First-principles data

| crystal | symmetry | case | functional | remark | result |
|---|---|---|---|---|---|
| tetragonal ordered NbW0.5Mo0.5 | P4/mmm | - | PBEsol | - | volume 16.4 Å³ per atom |
| monoclinic VSn3Se8 | P2/m | - | LDA | - | net magnetic moment 0.06 μB per atom |
| Sb4S2TeSeCl4 | Cm | - | TASK | - | mean electron effective mass 0.57 electron masses |
| tetragonal RhNi4 | I4/mmm | - | LDA | doubtful | magnetocrystalline anisotropy (positive for an easy axis) -0.005 meV/atom; magnetocrystalline anisotropy per volume (positive for an easy axis) -0.081 MJ/m³ |
| monoclinic ordered Cd0.4Hg0.6S0.4Se0.6 | Cm | - | PBEsol | - | volume 27.3 Å³ per atom |
| Cu9In4 | P-43m | at 5 GPa | OFR2 | - | computed band gap 0.00 eV |
| tetragonal AgCuBi | I4/mmm | uniaxial strain ε = -2.4% along [100] | PET-MAD-S 1.6 (machine-learned potential) | - | energy relative to the unstrained cell 2.039 meV/atom; uniaxial stress, positive in tension -1.331 GPa |
| orthorhombic PbGe2Si5 | Pmm2 | at 8 GPa | LDA | doubtful | refractive index at 589 nm 5.043; extinction coefficient at 589 nm 0.871 |